Task: estimate the PBE+D3(BJ) result for Ti2Pt3Se10 (space group P-3m1) (+1.2% biaxial strain in the (0001) plane) (remark: doubtful).
Answer: DOS near E<sub>F</sub> (about ±0.4 eV) 0.313 states/eV per atom

Task: estimate the DFT (PBEsol) result for Pb<sub>6</sub>S<sub>5</sub>Se (space group C2/m, #12).
Answer: average volume per atom 26.1 Å^3/atom

Q: What does DFT (PBEsol) give for NaPdGa8 (space group C2/m) (remark: doubtful)?
A: The average volume per atom is 19.1 Å^3/atom.

Q: What does PBE0 give for Sn<sub>3</sub>SeTe<sub>2</sub> (space group P-3m1, #164) (-2.25% biaxial strain in the (0001) plane)?
A: The computed energy gap is 0.00 eV.